Simulation summary

TiVO4 [Cmcm] / DFT-r2SCAN / calculated band gap: 0.00 eV
Zr2Si (dizirconium silicide) [#140], (101)-oriented surface, 4.1 Å thick / DFT-PBE (remark: doubtful: it includes the strain energy of another functional's geometry) / surface energy: 2.05 J/m2